Ru2Si3 in Pbcn, #60 was studied in GW (G0W0 from r2SCAN), where its VBM quasiparticle weight Z equals 0.79 and its quasiparticle weight at the conduction band minimum equals 0.75.
Within r2SCAN, Sc3RuZn8 in P3m1, #156 is found to have an imaginary dielectric function ε_2 (interband only) at 0.5 eV of 82, an imaginary dielectric function ε_2 (interband only) at 0.75 eV of 59, an imaginary dielectric function ε_2 (interband only) at 1 eV of 30, an imaginary dielectric function ε_2 (interband only) at 1.25 eV of 30, an imaginary dielectric function ε_2 (interband only) at 1.5 eV of 24 and an imaginary dielectric function ε_2 (interband only) at 2 eV of 20.
CoNiZn6 in I4/mmm, #139 was studied in r2SCAN, where its cell volume per atom equals 12.9 Å³/atom.
Within r2SCAN, Na6Au7Cd16 in Fm-3m, #225 is found to have a color coordinate L* of 89, a colour parameter a* of 0.00, a b* value of -2 and a C* (CIELAB color) of 2.
Sc6SiAs2Te3 in C2/m was studied in r2SCAN, where its stiffness coefficient c44 equals 70.7 GPa, its stiffness coefficient c55 equals 45.8 GPa, its stiffness coefficient c66 equals 41.2 GPa, its stiffness coefficient c15 equals 13.5 GPa, its stiffness coefficient c25 equals -7.4 GPa and its stiffness coefficient c35 equals -5.3 GPa.
Ag4GaSn in Imma, #74 was studied in r2SCAN, where its N(E_F) equals 0.29 per eV per atom.
Within r2SCAN, GdRhIn2 in Cmcm, #63 is found to have an average Gd Bader charge of 1.49 e, an average Rh Bader charge of -1.30 e and an average In Bader charge of -0.09 e.
YZn11 in I41/amd, #141 was studied in r2SCAN, where its calculated E_gap equals 0.00 eV.